At the r²SCAN+rVV10 level, B2H6 adsorbed on bare Cu(111) (coverage 1.14 per nm², intact) (remark: this method missed its lab check) shows an adsorption energy (negative if bound) of -0.29 eV. According to HSE06-D3//r²SCAN+rVV10, trifluoroacetylacetone (enol) adsorbed on bare anatase TiO2(101) (coverage 0.86 per nm², intact) (remark: not checked against measurements) has an adsorption energy (negative if bound) of -1.24 eV. At the RPBE-D3//r²SCAN+rVV10 level, HCHO/m-HfO2(-111) (clean surface) (associative (non-dissociative) adsorption at 0.76 nm⁻²) (remark: a bond of the surface opens) shows an adsorption energy (negative if bound) of -1.40 eV. At the optB88-vdW//rev-vdW-DF2 level, adsorbed cyclic CH(SiCl3)CHCHCHCH on the Si-terminated RhSi(011) surface (MnP structure type, lattice parameters b < a < c) (remark: the same calculation in rev-vdW-DF2 missed its lab check) shows an adsorption energy (negative if bound) of -1.76 eV and a formation energy (against HCl(g), SiH4(g), CH4(g) and H2(g)) of 1.56 eV. According to HSE06-D3//r²SCAN+rVV10, SiHCl3 on Si(100)-(2×1) where every dimer carries one NH2 on one atom and one H on the other, the NH2 always on the same side of the row (associative (non-dissociative) adsorption at 0.85 nm⁻²) (remark: not checked against measurements; distant slab atoms move, so it may depend on the cell's size) has an adsorption energy (negative if bound) of -0.62 eV. At the RPBE-D3//r²SCAN+rVV10 level, 1,5-cyclooctadiene adsorbed on hydroxylated α-Al2O3(0001), with 15.3 bridging OH per nm² (associative (non-dissociative) adsorption at 0.73 nm⁻²) (remark: not checked against measurements) shows an adsorption energy (negative if bound) of -0.79 eV. At the r²SCAN+rVV10 level, SiH2(NHtBu)2 adsorbed on Ge(100)-(2×1), with one H on each dimer atom (associative (non-dissociative) adsorption at 0.39 nm⁻²) (remark: not checked against measurements) shows an adsorption energy (negative if bound) of -0.54 eV. According to ωB97M-V//r²SCAN+rVV10, adsorbed MoF6 on TMS-capped α-cristobalite SiO2(101), 2.4 O-TMS/nm² and 2.4 OH/nm² (associative (non-dissociative) adsorption at 0.61 nm⁻²) (remark: not checked against measurements; one of several forms of this termination) has an adsorption energy (negative if bound) of -0.35 eV.